Computed values

tetragonal Ir$_{4}$Nb$_{5}$Pd in P4/mmm was studied in MACE-MPA-0 (machine-learned potential), where its bulk modulus equals 239 GPa. TaNb2CN2 in P3m1 was studied in PET-OMat-S (machine-learned potential), where its bulk modulus equals 305 GPa.